compound  system  method  remark  result
Cr impurity at the Mo(110)/bcc-Ta(110) coincidence-site-lattice interface  solute replacing Mo at its most open site, area per solute 0.63 nm², 9:8 surface unit-cell matching, misorientation 19.5°, Ta ε = 1.1% / 1.1%  r2SCAN  not checked against measurements; an idealized interface, with no sites tried inside the Ta; an atom of the conductor has entered the other material  energy of the segregated solute minus that of the solute on a substitutional site in bulk Mo -0.26 eV
Zr at the coincidence boundary between Mo (110) and 3C-SiC (111) terminated by Si  one solute per 0.84 nm² of interface, lattice-matched at 6:5 surface cells with a 19.5° twist, mismatch strain of 2.3% and 0.2% taken up by SiC  PBEsol  not checked against measurements; an idealized interface, with no sites tried inside the SiC  solute segregation energy to the lowest-energy site from a substitutional site in bulk Mo (negative if bound) -0.84 eV
Ru at the coincidence interface of Mo(110) with Ta-terminated WC-type TaN(0001)  one solute atom per 1.05 nm², matched at 15:14 surface cells, rotated by 0.4°, TaN strained by 1.4% and -0.7%  RPBE  not checked against measurements; an idealized interface, with no sites tried inside the TaN  solute segregation energy to the lowest-energy site from a substitutional site in bulk Mo (negative if bound) -0.56 eV
Au at the Σ7 (321)/[-111] symmetric tilt GB in bcc Mo  solute swapped for a Mo atom 2.0 Å from the plane of the boundary, one per 0.93 nm² of boundary area  r2SCAN  this method missed its lab check  energy of the segregated solute minus that of the solute on a substitutional site in bulk Mo -0.75 eV
Cu at the coincidence-site interface formed by joining Mo(110) to Ti(0001)  lowest-energy interstitial site, 1 solute atom per 1.05 nm², 15:14 surface-cell match, 0.4° rotation, Ti strains of 1.4% and -0.6%  r2SCAN  not checked against measurements; an idealized interface, with no sites tried inside the Ti; the partner has distorted; may depend strongly on the coverage  energy of the segregated solute minus that of the solute on a substitutional site in bulk Mo -1.48 eV
Ni segregant at the N-terminated Mo(110)/TiN(111) coincidence interface  one solute per 0.98 nm² of interface, lattice-matched at 14:13 surface cells with a 0.8° twist, mismatch strain of 0.2% and -2.7% taken up by TiN  PBEsol  not checked against measurements; an idealized interface, with no sites tried inside the TiN  solute segregation energy to the lowest-energy site from a substitutional site in bulk Mo (negative if bound) -0.53 eV
Sb at the coincidence interface of Mo(110) with Ru(0001)  substituting on the most open Mo site, one solute atom per 1.05 nm², matched at 15:16 surface cells, rotated by 24.7°, Ru strained by 3% and 0.9%  r2SCAN  not checked against measurements; an idealized interface, with no sites tried inside the Ru  energy of the segregated solute minus that of the solute on a substitutional site in bulk Mo -0.51 eV
Cl at the coincidence interface of Mo(110) with β-Si3N4(0001)  substituting for Mo 1.3 Å from the interface plane, one solute atom per 1.05 nm², matched at 15:2 surface cells, rotated by 19.5°, Si3N4 strained by 3.6% and 1.5%  r2SCAN  not checked against measurements; an idealized interface, with no sites tried inside the Si3N4; a lower structure may exist; a lower, rearranged form isn't counted  energy of the segregated solute minus that of the solute on a substitutional site in bulk Mo -2.13 eV